Simulation summary

With RPBE//rev-vdW-DF2, we obtain for the dissociation step Ru(CO)₄(a) → Ru(CO)₃(a) + CO(a) on the Al-terminated RuAl(100) slab with extra Al preadsorbed at an areal density of 14.9 nm⁻² (simulation cell of 1.07 nm² in the surface plane) (remark: the layer is metastable; the top lies below the separated reactants or products) an activation barrier from the adsorbed reactant of -0.01 eV and an energy of the transition state relative to the gas-phase reactant of -1.45 eV.